1. Co$_{6}$NbTa [P4/mmm]: DFT-LDA atomic volume 11.3 A^3/atom
2. Pb2SnTiO6 [P21/c], +1.5% biaxial strain in the (001) plane: GGA-PBEsol (remark: doubtful) electron effective mass 0.60 m_0